DFT results

[r2SCAN-D4/SMD//B3LYP-D4 with 12 explicit outer waters] aqueous-phase conversion of [RuF4(H2O)2]⁻ to [RuF4(OH)(H2O)]²⁻ with release of H⁺ (remark: the same calculation in ωB97M-V/SMD missed its lab check; the method's mean absolute error on like measurements is 2.6 log units): negative base-10 logarithm of the acid dissociation constant at 25 °C = 5.7
[LC-ωPBE-D3(BJ)/SMD//B3LYP-D4 with no outer waters and a literature proton hydration energy] the aqueous equilibrium [GeF3(OH)2]⁻ + H2O ⇌ [GeF3(OH)3]²⁻ + H⁺ (remark: the same calculation in ωB97M-V/SMD missed its lab check; the method's mean absolute error on like measurements is 4.1 log units): negative base-10 logarithm of the acid dissociation constant at 25 °C = 15.2
[LC-ωPBE-D3(BJ)/SMD//B3LYP-D4 with no outer waters and a literature proton hydration energy] reaction [Mn(NH3)2(H2O)4]²⁺ ⇌ [Mn(NH3)2(OH)(H2O)2]⁺ + H2O + H⁺ in aqueous solution (remark: the same calculation in ωB97M-V/SMD missed its lab check; the method's mean absolute error on like measurements is 4.1 log units): negative base-10 logarithm of the acid dissociation constant at 25 °C = 12.6
[LC-ωPBE-D3(BJ)/SMD//B3LYP-D4 with no outer waters and a literature proton hydration energy] loss of H⁺ from [Zn(NH2OH)(H2O)5]²⁺ to form [Zn(NH2OH)(OH)(H2O)4]⁺ in aqueous solution, ligand, in any protonation state: hydroxylamine (remark: the same calculation in ωB97M-V/SMD missed its lab check; the method's mean absolute error on like measurements is 4.1 log units; a structure keeps a stray imaginary mode): negative base-10 logarithm of the acid dissociation constant at 25 °C = 8.0